Simulation summary

Calculations on Cd2Ge2Sb3N (space group C2, #5) with r2SCAN yield an average volume per atom of 25.7 Å3/atom.
With r2SCAN+DMFT at 600 K with a fixed double counting, paramagnetic, we obtain for Mn3Co4Ge6 (space group Cmm2) a gap in the paramagnetic DMFT spectral function of 0.0 eV, a largest instantaneous local magnetic moment along one axis from DMFT of 3.71 μB and a largest long-lived local moment of the paramagnet along a single axis from dynamical mean-field theory of 3.57 μB.